First-principles data

MoCl₆ (space group #162), under 2 GPa pressure
functional: HSE06+D3
m_e*: 0.96 m0

Cd₄SSe₂Te (space group #121)
functional: DFT (PBEsol)
m_e*: 0.07 m0

Cs₂Sr₂PAs (space group #99)
functional: r2SCAN meta-GGA
m_e*: 0.26 m0

ThSnTe₃ (space group #11)
functional: r2SCAN meta-GGA
m_e*: 1.07 m0